{"compound": "non-crystalline InGaZnO4 formed by cooling at 3 kelvin per picosecond", "system": "In atom (neighbours O at 2.08, 2.12, 2.13, 2.15, 2.22 and 2.25 Å; nearest metal Ga at 2.93 Å; 6.33 Å from the defect) at an O vacancy holding one H (charge 0; as H on metal; the missing O was bonded to 1 In and 2 Ga; nearest metals Ga at 1.8 Å, Ga at 2.2 Å, In at 2.4 Å, In at 3.2 Å and In at 3.7 Å)", "method": "DFT-r2SCAN", "remark": "not checked against measurements; a learned potential made the glass; it may ionize in a larger cell; this method's Ga and In couplings were 30 to 70% too small in two measured radicals; the isotropic part lacks core polarization; this form is never the stable one in HSE06", "isotropic ¹¹⁵In hyperfine coupling [MHz]": 147, "principal ¹¹⁵In hyperfine value (smallest in size) [MHz]": 146, "principal ¹¹⁵In hyperfine value (middle in size) [MHz]": 146, "principal ¹¹⁵In hyperfine value (largest in size) [MHz]": 150}